Within r2SCAN, CdKRbCsF<sub>5</sub> (space group No. 44) is found to have a volume of 20.3 Å³/atom.
A neutral H vacancy (site 1 of 4) in ZnN<sub>2</sub>H<sub>4</sub>Te (space group No. 4) (32-atom supercell) was studied in HLE17, where its computed gap between filled and empty levels equals 1.360 eV.
Within r2SCAN, a neutral Sn vacancy in SnHgCu<sub>2</sub>Se<sub>3</sub>Te (space group No. 8) (32-atom supercell) is found to have a mean outward shift of the defect site's first shell of neighbours of -0.186 Å and a largest shift of a host atom of 0.416 Å.
Within SevenNet-l3i5 (machine-learned potential), F substituting for O (site 3 of 3) in Gd2Ge2O7 (space group C2/m) (1 in 21) is found to have a substitution energy of 0.08 eV.
Te substituting for Se (site 3 of 3) in TiMo3S5Se3 (space group P3m1) (1 in 9) was studied in GFN1-xTB (tight binding) (remark: doubtful: it relaxed to a cell whose proportions differ from the given one's by over 8%), where its density of states within about 0.4 eV of the Fermi level equals 0.227 states/eV per atom.
Within r2SCAN, SnHf<sub>3</sub>Zn<sub>4</sub>O<sub>12</sub> (space group No. 2) is found to have an energy of formation of -2.61 eV/atom.
The (10-10) surface of hR24-WB3 (space group R-3m) (7.5 Å film) was studied in mBEEF, where its density of states within about 0.2 eV of the Fermi level equals 0.290 states/eV per atom.
In replacing Mg in AgPt<sub>9</sub>Mg<sub>2</sub> (space group No. 123) (1-in-8 replacement) was studied in PBEsol, where its substitution energy equals 0.94 eV.